Calculated properties

crystal, symmetry, functional, density [g/cm³], energy above competing phases [meV/atom], cohesive energy [eV/atom]
Cs2CdTe2, Cmc2_1, GGA-PBE, 4.52, 33, 2.25